First-principles data

With DFT (PBEsol), we obtain for the band of the Si-O stretch of OH bonded to Si (mixed with the bend of OH bonded to Si; motion of the slab's own bonds; the lower in wavenumber of 2 such; 3 modes per cell) at the reacting site before the step O-H* + Hf(MeCp)2Me(OMe) → O-Hf(MeCp)2Me* + MeOH on α-cristobalite SiO2(101) surface with 4.9 single silanol groups per nm² (simulation cell of 1.6 nm²) (remark: not checked against measurements) an integrated IR absorption intensity per cell, polarised along the surface normal of 280 km/mol.